{"compound": "interstitial H atom near the interface of Al2O3 with GaN(0001)", "system": "0.8 Å into the GaN from interface 2, the N face, (000-1), of GaN against Al2O3, bonded to 1 N at charge +1, bonded to 3 Al at charge -1", "method": "TASK", "remark": "one site in one model; its depth differs with its charge; the same calculation in HSE06 missed its lab check", "+1/-1 trap level above the GaN valence band edge [eV]": 2.38}
{"compound": "interstitial H near the interface of SiO2 on the polar faces of GaN", "system": "2.2 Å into the GaN from interface 2, the N face, (000-1), of GaN against SiO2, bonded to 1 N at charge +1, bonded to 3 Ga at charge -1", "method": "HISS", "remark": "one site in one model; the same calculation in HSE06 missed its lab check", "+1/-1 trap level above the GaN valence band edge [eV]": 3.49}